Calculations on the hydrogen–platinum complex (H_{i}–Pt_{Si}) in Si (silicon) (charge -1, C1 but nearly Cs symmetry, local vibrational mode: the highest of 3, mainly a stretch of Pt-H) with PBEsol at r2SCAN's lattice (remark: the ground state's spin is unsure) yield a vibrational wavenumber in the harmonic approximation using a cell with 64 sites and a single k point of 1870 cm-1.